{"formula": "amorphous indium gallium oxide with an atomic In:Ga ratio of 1:2", "case": "O atom (bonded to 1 In and 2 Ga at 1.80 to 2.21 Å), melt-quench model no. 6, without defects", "xc": "r2SCAN with semicore states", "remark": "such values missed their lab check; a learned potential made the glass; the sign means little, as η is near 1", "nuclear quadrupole coupling constant C_Q of ¹⁷O [MHz]": -4.95}
{"formula": "amorphous indium zinc oxide with an atomic In:Zn ratio of 5:1", "case": "O atom (bonded to 3 In; 2.69 Å from the defect) at interstitial H (charge +1; as a hydroxyl; nearest metals In at 2.6 Å, In at 2.7 Å, In at 2.8 Å, In at 2.9 Å and In at 3.1 Å)", "xc": "LAK on r2SCAN geometries", "remark": "such values missed their lab check; a learned potential made the glass", "nuclear quadrupole coupling constant C_Q of ¹⁷O [MHz]": 4.59}
{"formula": "a-In–Ga–Zn–O with cation ratio In:Ga:Zn = 3:1:1", "case": "O atom (bonded to 1 In, 1 Ga and 2 Zn at 1.94 to 2.28 Å), melt-quench model no. 7, without defects", "xc": "r2SCAN with semicore states", "remark": "such values missed their lab check; a learned potential made the glass", "nuclear quadrupole coupling constant C_Q of ¹⁷O [MHz]": -2.48}
{"formula": "amorphous indium gallium oxide with an atomic In:Ga ratio of 2:1", "case": "O atom (neighbours Ga at 1.84 Å (which has 5 O), In at 2.09 Å (4 O), In at 2.17 Å (5 O); 2.44 Å from the defect) at an O vacancy holding two H (charge 0; as two H on metals; the missing O was bonded to 2 In and 1 Ga; nearest metals Ga at 1.9 Å, In at 2.0 Å, In at 2.1 Å, In at 3.4 Å and In at 3.8 Å)", "xc": "DFT-r2SCAN", "remark": "such values missed their lab check; a learned potential made the glass; the structure isn't a minimum in HSE06; includes a lasting rearrangement of the glass", "nuclear quadrupole coupling constant C_Q of ¹⁷O [MHz]": 4.31, "η_Q": 0.29}